DFT results

the lithium sulfide Li2S2 (space group No. 136) was studied in DFT-r2SCAN, where its n-type DOS effective mass equals 1.6 m₀, its conduction-band effective DOS at room temperature equals 5.2e+19 per cm³, its gap to the next-higher conduction band equals 0.85 eV, its hole effective mass mh* equals 1.0 m₀, its hole DOS mass mdh equals 4.0 m₀ and its VB effective density of states at room temperature equals 2e+20 per cm³. Within DFT-r2SCAN, Zr5Ga (space group P4/mmm) is found to have an energy width ΔE of the hyperbolic window of 0.00 eV and an avg. Im ε_inter for λ from 800 to 2500 nm of 43. the hafnium tantalum aluminum carbide HfTa2AlC2 (space group No. 194) was studied in DFT-r2SCAN, where its L* equals 75, its color coordinate a* equals 3, its b* (CIELAB color) equals 3 and its C* (CIELAB color) equals 4. Within DFT-r2SCAN, Zn2GaAl5 (space group Cmcm) is found to have an interband part of Im ε(ω) at a photon energy of 0.5 eV of 217, an interband part of Im ε(ω) at a photon energy of 0.75 eV of 130, an interband part of Im ε(ω) at a photon energy of 1 eV of 67, an interband part of Im ε(ω) at a photon energy of 1.25 eV of 46, an interband part of Im ε(ω) at a photon energy of 1.5 eV of 34 and an interband part of Im ε(ω) at a photon energy of 2 eV of 32.